Calculations on the V_La–N_O center in A-type La2O3 (charge +1, spin 1/2, on the O site with 4 La at a mean 2.39 Å, about C1 symmetry, nucleus: La with 7 O at 2.36 to 2.67 Å, 3.93 Å from the atom with the most spin) with r2SCAN on HSE06 geometries (remark: the isotropic part lacks core polarization) yield an isotropic ¹³⁹La hyperfine coupling a of 8.01 MHz and an axial ¹³⁹La hyperfine coupling b (A∥ = a + 2b) of 1.83 MHz.